Simulation summary

compound & space group & system & theory & result \\
\hline
MoGeSi & #65 & (100) face, thickness t = 9.3 Å & PBEsol & electronic density of states near the Fermi level (within about 0.2 eV) 0.569 states/eV per atom \\
SnMoS$_4$ & #8 & - & PBE+D3(BJ) & electronic density of states near the Fermi level (within about 0.2 eV) 0.336 states/eV per atom \\
LuTaS$_2$Se$_2$ & #6 & - & PBE+D3(BJ) & electronic density of states near the Fermi level (within about 0.2 eV) 0.135 states/eV per atom \\
CrMnTe$_2$ & #160 & - & PBE & electronic density of states near the Fermi level (within about 0.2 eV) 0.504 states/eV per atom; mean magnitude of the group velocity on the Fermi surface 3.481 10⁵ m/s; spin polarization around the Fermi energy 85.07 %; maximum local spin moment 4.181 μB \\
HgSnSe$_3$ & #156 & free-standing 2D crystal, 3-layer-thick film & LDA & electronic density of states near the Fermi level (within about 0.2 eV) 0.478 states/eV per atom \\
WP (tungsten phosphide) & #109 & (100) face, thickness t = 6.4 Å & r2SCAN & electronic density of states near the Fermi level (within about 0.2 eV) 0.607 states/eV per atom \\
RuCoNiAl & #216 & - & r2SCAN & electronic density of states near the Fermi level (within about 0.2 eV) 0.701 states/eV per atom; mean magnitude of the group velocity on the Fermi surface 2.501 10⁵ m/s; spin polarization around the Fermi energy -38.76 %; maximum local spin moment 1.531 μB \\
2H-NbS2 & P63/mmc & sheet, 1 layer & LDA & electronic density of states near the Fermi level (within about 0.2 eV) 0.830 states/eV per atom \\